Within HSE06, W_{V} in tetragonal zircon bismuth orthovanadate (No. 141) (1 out of 6) is found to have a calculated largest gap near EF of 2.787 eV, a calculated energy separation between the highest filled and lowest empty states of 0.000 eV, a total spin magnetic moment of the cell of 1 μ_B and a maximum local spin moment of 0.504 μ_B.